Simulation summary

| compound | space group | system | theory | remark | result |
|---|---|---|---|---|---|
| TiAl | P4/mmm, tetragonal | freestanding 1.71-nm-diameter nanowire oriented along the [110] direction, hkl referred to the four-atom cell, 40 atoms/period (Al20Ti20) | PBEsol on rescaled r2SCAN geometries | this method missed its lab check on elements' work functions | workfunction ϕ 4.24 eV |
| Zr(C2H5)F3* → ZrF3* + C2H5* on D0₂₃ ZrAl3(110) (Al-terminated) | - | - | harmonic transition-state theory on r2SCAN+rVV10//rev-vdW-DF2 | the same calculation in rev-vdW-DF2 missed its lab check on barriers | lg(k_fwd/s⁻¹) at 200 °C 3.4; lg(k_fwd/s⁻¹) at 300 °C 5.2; lg(k_fwd/s⁻¹) at 400 °C 6.6; log10 of the reverse reaction rate per site in s⁻¹ at unit coverages and 300 °C 9.6 |
| P on Ti's site in amorphous Ti35Al15N50 | - | mean over sites | PBEsol on r2SCAN geometries | not checked against measurements; a learned potential made the glass; some hops don't start from their lowest state; sites were chosen for an easy hop of the host's atom | Em (hop into adjacent Ti vacancy) 0.89 eV |
| 3C-SiC | F-43m | Ag on Si's site, 3C polytype, charge +1, spin 1, about C3v symmetry | r2SCAN on HSE06 geometries | - | total net spin on silver atoms 0.28 electrons; total net spin on carbon atoms 1.61 electrons; total net spin on silicon atoms 0.10 electrons |